Calculated properties

Li4YMg12Al12 (I-43m)
functional: r²SCAN
bulk modulus K: 53 GPa

MgPtO3 (C2/m)
functional: r²SCAN
bulk modulus K: 108 GPa

Mo3O7F2 (Ama2)
functional: r²SCAN
bulk modulus K: 185 GPa

Al6SiTe3O20 (Cmmm)
functional: r²SCAN
bulk modulus K: 234 GPa

K6MgAu8 (Immm)
functional: r2SCAN+rVV10
bulk modulus K: 40 GPa

ScOI (I4/m)
functional: r2SCAN+rVV10
bulk modulus K: 52 GPa

Li3La3Bi4 (I-43d)
functional: r²SCAN
bulk modulus K: 44 GPa

TiV6O8F6 (C2/m)
functional: r²SCAN
bulk modulus K: 116 GPa

TiAl3 (I4/mmm)
functional: r²SCAN
bulk modulus K: 116 GPa
experiment: TiAl3 (tI8, I4/mmm): bulk modulus = 105.6 GPa (polycrystal, average of single-crystal constants)

Ti4ON4 (I4/m)
functional: GGA-PBEsol
bulk modulus K: 254 GPa

Mg4NiO5 (P-3m1)
functional: r2SCAN+U
bulk modulus K: 174 GPa

Cs2TlCuO2 (C2/c)
functional: r2SCAN+U
bulk modulus K: 23 GPa

Ti16Co13 (I-43m)
functional: r²SCAN
bulk modulus K: 144 GPa

Ho3Ni2TaO9 (P2_1/c)
functional: r2SCAN+U
bulk modulus K: 181 GPa

Y2(CN2)3 (C2/m)
functional: r²SCAN
bulk modulus K: 109 GPa

MnHg2In4Pb2 (C2/m)
functional: r²SCAN
bulk modulus K: 44 GPa